First-principles data

At the PBEsol on r2SCAN+rVV10 geometries level, anatase TiO2 with 1 Nd for Ti and 1 interstitial H in 16 formula units (lowest arrangement found, stress-free, space group Pm, the ideal anatase cell's axes a ≤ b) (remark: not checked against measurements) shows a mean Born dynamical charge of titanium in the a direction of 6.29 e, a mean titanium dynamical effective charge along the b axis of 6.20 e, an average dynamical effective charge of titanium in the c direction of 5.46 e, a mean Born dynamical charge of neodymium in the a direction of 4.46 e, a mean neodymium dynamical effective charge along the b axis of 4.07 e and an average dynamical effective charge of neodymium in the c direction of 4.41 e.
At the rev-vdW-DF2 level, a 4-atom Sn cluster on monolayer h-BN (unreacted with the surface) (remark: the same calculation in r2SCAN+rVV10 missed its lab check) shows a flat-lying to heaped or upright conversion energy of 0.34 eV.